Calculated properties

According to ωB97M-V//r2SCAN+rVV10, the etch step (*Ge)2(*SiCl)SiCl + Cl2(g) → (*Ge)2SiCl2 + *SiCl2 (Cl2 breaking the Si-Si dimer bond; Ge in place of two of the site's Si neighbours) on Cl-terminated Si(100)-(2×1), one Cl per dimer atom (periodic surface cell, 1.18 nm² in area) (remark: not checked against measurements) has an adsorption energy before reaction (negative if bound) of -0.17 eV and an E(product) − E(separated reactants) of -1.83 eV.